formula	symmetry	functional	remark	enthalpy of formation [eV atom⁻¹]	experimental value
Zn6Si2NF	Fm-3m	DFT-HSE06	doubtful: it includes the strain energy of another functional's geometry	0.24	-
Y2Cr2CSi2	#12	PET-OMat-S (machine-learned potential)	-	-0.58	-
AlBN2	#39	rev-vdW-DF2	-	-1.10	-
VIr4Ni3	I4/mmm	BLYP	doubtful: it includes the strain energy of another functional's geometry	-0.13	-
Mg3Cd2ZnSe6	#156	DFT-r2SCAN	-	-1.11	-
Ga3AlPAs3	#25	DFT-PBEsol	-	-0.37	-
Ag6Cu3AlIn2	#12	PET-OMat-S (machine-learned potential)	-	0.01	-
WIr2Co	#139	MACE-MPA-0 (machine-learned potential)	-	-0.22	-
Nb3CoNi2Si3	#156	DFT-PBEsol	-	-0.19	-
CaLaAu2Pb2	#164	MACE-MPA-0 (machine-learned potential)	-	-0.60	-
YFeIrSi2	#119	MACE-MPA-0 (machine-learned potential)	-	-0.90	-
MgLi2SnS4	#111	DFT-r2SCAN	-	-1.23	-
TiCoIrPt	#93	DFT-PBEsol	-	-0.31	-
LuCu2As2	#164	DFT-PBEsol	-	-0.57	-
Sr4MgZn3	#139	PET-OMAD-S (machine-learned potential)	-	-0.12	-
Cr5W4	P-3m1	PET-OMat-S (machine-learned potential)	-	0.06	-
MgCd4Zn2Te7	Imm2	MACE-MPA-0 (machine-learned potential)	-	-0.54	-
NbHf2O6	#136	DFT-r2SCAN	-	-3.46	-
SnIn4Te7	#164	PET-MAD-S 1.6 (machine-learned potential)	doubtful: it includes the strain energy of another functional's geometry	-0.38	-
Pt2CoAl3	#123	DFT-PBEsol	-	-0.83	-
Cd2Be4Se3S3	#1	DFT-PBEsol	-	-0.79	-
Hf2TiSSe5	#156	DFT-r2SCAN	doubtful: it includes the strain energy of another functional's geometry	-1.51	-
NiAuAg3In	#187	DFT-HSE06	doubtful: it includes the strain energy of another functional's geometry	0.02	-
Al2Ga2Sb3As	P3m1	vdW-DF-cx	doubtful: it includes the strain energy of another functional's geometry	-0.18	-
YMnCuAs2	#119	DFT-r2SCAN	not the ground state; doubtful: it relaxed to a cell whose proportions differ from the given one's by over 8%	-0.71	-
Ti2GaN	R-3m	RPA@PBEsol	doubtful: it includes the strain energy of another functional's geometry	-1.17	-
LiMgAsO4	I-4	RPA@r²SCAN	doubtful: it includes the strain energy of another functional's geometry	-2.20	-
Ag4Cl2IBr	#39	DFT-r2SCAN	-	-0.52	-
Mg2Hg2Zn3S7	#8	MACE-MPA-0 (machine-learned potential)	-	-0.78	-
W3ReMn8	#156	SCAN	-	0.12	-
BaAuPdGe2	#119	TM	doubtful: the cell isn't fully relaxed	-0.57	-
InAs	P-6m2	RPA@r²SCAN	-	0.28	InAs (F-43m): formation enthalpy = -58.6 kJ/mol, or -0.304 eV/atom (298 K)